Simulation summary

* nitrogen-containing SiO2 on the ±(0001) surfaces of 4H-SiC, C atom (bonded to 1 H at 1.09 Å and 3 Si at 2.00 to 2.02 Å; 3.0 Å from the defect's centre; 0.5 Å into the amorphous SiO2 from the interface at the Si face (0001) of 4H-SiC) at an O vacancy (charge 0; 2.0 Å into the amorphous SiO2 from the interface at the Si face (0001) of 4H-SiC) in a stack: HSE06 ΔSCF (remark: atoms' shifts narrowly missed their lab check; one small model of the interface) core-level C 1s binding-energy shift (relative to the same atom without the defect) 0.14 eV
* substrate-free Hf0.5Zr0.5O2 film with a thickness of 5 cation layers, cut parallel to the (111) plane of the polar Pca21 crystal, polar axis c, Hf and Zr in alternate planes, with 2 × (F⁻ added on the positive face and O replaced by F on the negative face) per 45 Å² cell: r²SCAN+rVV10 (remark: not checked against measurements; it may have no barrier to the lower form; only metastable) mean bond length in cation layer 1 (counted from the polarization's positive face) 2.110 Å, mean bond length in cation layer 2 (counted from the polarization's positive face) 2.152 Å, mean bond length in cation layer 3 (counted from the polarization's positive face) 2.156 Å, mean bond length in cation layer 4 (counted from the polarization's positive face) 2.137 Å, mean bond length in cation layer 5 (counted from the polarization's positive face) 2.103 Å
* single gas-phase pair of neutral Cr and Sr atoms, lowest electronic state found, relative to the separate atoms: scalar-relativistic MP2 (remark: not checked against measurements) interaction energy (1.6 Å apart) 8.779 eV, interaction energy (2 Å apart) 3.453 eV, interaction energy (2.2 Å apart) 1.931 eV, interaction energy (2.4 Å apart) 0.977 eV, interaction energy (2.6 Å apart) 0.375 eV, interaction energy (2.8 Å apart) 0.017 eV
* Y (single atom) / free-standing pristine 1L 1H-TaS2, at the transition state for passing through: rev-vdW-DF2 distance from the sheet's mid-plane 0.27 Å, Bader charge of Y 1.75 e, Hirshfeld moment of Y 0.00 μB, net spin moment 0 μB, shortest Y-S distance 2.56 Å, shortest Y-Ta distance 3.18 Å
* low-density amorphous InGaZnO4 (5.53 g/cm³) with an O vacancy, 168-atom sample no. 5: HSE06 (relaxed in HSE06) + transition-state theory with r²SCAN prefactors (remark: a learned potential made the glass; not checked against measurements; corrected for the glass's own relaxation) log10 of the defect's diffusivity in cm²/s (at 100 °C, Fermi level at the conduction band minimum, with trapping at charge 0) -21.1, log10 of the defect's diffusivity in cm²/s (at 200 °C, Fermi level at the conduction band minimum, with trapping at charge 0) -17.0, log10 of the defect's diffusivity in cm²/s (at 300 °C, Fermi level at the conduction band minimum, with trapping at charge 0) -14.3, log10 of the defect's diffusivity in cm²/s (at 400 °C, Fermi level at the conduction band minimum, with trapping at charge 0) -12.4
* bare Ru(0001) slab, surface Ru atom (bonded to 9 Ru, and to O of the adsorbate; 0.1 Å above the adsorbate-free surface's top heavy atom; one of 3 alike) beside intact adsorbed RuO4, coverage 0.99 per nm²: r²SCAN on r²SCAN+rVV10 geometries (remark: partly dissociated, with a bond stretched by over 18%; at best metastable, as a reacted form is lower) Bader charge of Ru (ground state) 0.20 e, Bader charge of Ru (with the core hole, counting its charge) -0.09 e, range of the initial-state Ru 3d5/2 shifts over the like atoms (highest less lowest) 0.13 eV
* bare AlN(10-10), band of the rock of CH3 bonded to Si (the highest in wavenumber of 3 such; one mode per cell) at the reacting site after the step SiMe3(NMe2) → SiMe3* + NMe2*, 0.9 nm² cell: PBEsol (remark: not checked against measurements; the product may have lower forms) infrared intensity (per cell, field normal to the surface) 67 km/mol
* *Al(C2H5)F → *AlF + *C2H5 on the Al-terminated (110) facet of Al3Ta: r²SCAN+rVV10//rev-vdW-DF2 (remark: this method puts whole depositions too far uphill) reaction energy (each species adsorbed separately) 0.99 eV
* gaseous MoH(O)(OH)Br2: ωB97X-D3(BJ) dipole moment 2.37 D
* reaction cyclo[CH(SiH3)CHCHCHCH]* → (Cp)* + SiH3* on Si/Ti-terminated C54-TiSi2(131) (axes a < b < c): optB88-vdW//rev-vdW-DF2 (remark: the same calculation in rev-vdW-DF2 missed its lab check) activation barrier from the adsorbed reactant 0.64 eV, energy of the transition state relative to the gas-phase reactant -1.55 eV
* *CHC → *C2 + *H over Mo(110): RPBE//rev-vdW-DF2 activation barrier from the adsorbed reactant 1.05 eV
* gas-phase reaction ZnH(OH) → Zn + H2O: r²SCAN-D4//PBE0-D3(BJ) (remark: not checked against measurements) reaction enthalpy at 298 K 49.5 kJ/mol
* a-HfO2 (6.7 OH/nm²), reaction O-H* + Hf(MeCp)2Me2 → O-Hf(MeCp)2Me* + CH4 (Hf(MeCp)2Me2 = dimethylbis(methylcyclopentadienyl)hafnium) at a full inhibitor layer of (dimethylamino)trimethylsilane (bound by SiMe3(NMe2) + H* → SiC3H9* + C2H7N; 2.5 per nm²), less one molecule per cell,, 1.19 nm² cell: r²SCAN+rVV10 (remark: not checked against measurements; one patch of a glass that a learned potential made; other bonds change too) reaction energy (from the separated reactants to the adsorbed products) -2.43 eV, reaction energy (from the separated reactants to the separated products) -2.27 eV
* gas-phase ion-pair formation e⁻ + benzotriazole → C6H4N3⁺ (SMILES c1ccc2c(c1)[N]N=N2) + H⁻ + e⁻: r²SCAN-D4//ωB97X-D3(BJ) (remark: not checked against measurements; a ground state's spin is unsure) thermochemical threshold energy at 0 K 12.87 eV
* H2O adsorbed on 4H-SiC(0001), with one OH on each top Si atom, coverage 1.02 per nm², intact: ωB97M-V//r²SCAN+rVV10 (remark: not checked against measurements; an idealized termination) adsorption energy (negative if bound) -0.40 eV
* gas-phase formation of Ir(C2H5)F5 and Zn(C2H5)F from IrF6 and Zn(C2H5)2 via ligand exchange: transition-state theory with Eckart tunneling on PW6B95-D3(BJ)//ωB97X-D3(BJ) (remark: not checked against measurements; in ωB97M-V at 300 °C it's limited by collisions, so only an upper bound; one step's saddle wasn't found in DFT; overstated, as the saddle lies below the reactants; the pair may be trapped as a complex; strong spin-orbit coupling is left out) log10 of the rate constant in cm³ molecule⁻¹ s⁻¹ (100 °C, high-pressure limit) -9.6, log10 of the rate constant in cm³ molecule⁻¹ s⁻¹ (200 °C, high-pressure limit) -9.6, log10 of the rate constant in cm³ molecule⁻¹ s⁻¹ (300 °C, high-pressure limit) -9.5, log10 of the rate constant in cm³ molecule⁻¹ s⁻¹ (400 °C, high-pressure limit) -9.5
* gaseous SnCl2(py)⁻, doublet, anion of: dichloro(pyridine)tin: ωB97X-D3(BJ) Hirshfeld charge on the Sn atom 0.23 e, Hirshfeld charge on each Cl atom -0.37 e, Hirshfeld charge on the pyridine ligand -0.50 e, Hirshfeld spin population on the Sn atom 0.02, Hirshfeld spin population on each Cl atom 0.01, Hirshfeld spin population on the pyridine ligand 0.97
* silicon, interstitial silicon (Si_i), charge +1, spin 1/2, about C3v symmetry, nucleus: Si with 4 Si at 2.38 to 2.39 Å, 2.79 Å from the atom with the most spin: HSE06 (remark: this charge is never the stable one; the isotropic part lacks core polarization) isotropic ²⁹Si hyperfine coupling a -92.0 MHz, axial ²⁹Si hyperfine coupling b (A∥ = a + 2b) 0.45 MHz
* wurtzite ZnO(0001) thin-film capacitor with its top and bottom Al(111) electrodes shorted together, 8 cation planes thick, fcc Al strained to fit the film, single domain: r²SCAN+rVV10 (remark: not checked against measurements; an electrode reconstructed; an interface reacted; carriers spilled into the film in r2SCAN+rVV10, so barriers and fields reflect a pinned band edge, not the interface) out-of-plane zero-field polarization of the structure in the film's middle (counted from the layered hexagonal structure) 85.5 μC/cm²
* α-cristobalite SiO2(101) with 4.9 single Si-OH groups per nm², reaction O-MoCl4* + AlMe3 → O-MoMeCl3* + AlMe2Cl (ligand swap with a co-reactant; following O-H* + MoCl5 → O-MoCl4* + HCl; the grafted Mo is bonded to one O of the surface), 1.63 nm² cell: RPBE//r²SCAN+rVV10 (remark: not checked against measurements) adsorption energy before reaction (negative if bound) 0.12 eV, reaction energy (from the separated reactants to the separated products) -0.69 eV, reaction energy (from the separated reactants to the adsorbed products, before desorption) 0.00 eV, desorption energy of the gaseous product -0.69 eV
* aqueous ligand exchange reaction [WO4]²⁻ + C6H8O7 → [WO2(C6H5O7)(OH)]²⁻ + H2O, ligand, in any protonation state: citrate: PBE0-D3(BJ)/SMD//B3LYP-D4 with no outer waters (remark: not checked against measurements, and ωB97M-V/SMD's mean absolute error on binding constants is 8.1 log units) log10 of the equilibrium constant at 25 °C 18.0
* Sn-doped GaAs (F-43m, 8.1×10²⁰ cm⁻³, 3.7% of Ga sites substituted), periodic array of neutral dopants, at the undoped r2SCAN lattice, no spin-orbit coupling: r2SCAN (remark: the same calculation in HSE06 missed its lab check; the sampled k-points may miss some valleys) Fermi level above the valence band edge 1.663 eV, rise of the absorption edge 0.780 eV, optical effective mass of the electrons 0.208 m_e, unscreened plasma energy 2.32 eV
* wz-Al0.75Sc0.25N containing compensating V_cation (4.17% of cation sites) and V_N (4.17% of N sites), stress-free, one quasi-random Al34Sc12N46 cell: r²SCAN+rVV10 mean Bader charge of Al 2.49 e, mean Bader charge of Sc 1.88 e, mean Bader charge of N -2.33 e
* N-for-O substitution with extra F near the interface of a-SiO2 capping a-InGaZnO4 (model 2), 6.4 Å into the amorphous InGaZnO4 from interface 1: HSE06 (remark: one site in one model; this method missed its lab check) isotropic N-14 hyperfine coupling of the atom with the most spin (charge state +3) 47.1 MHz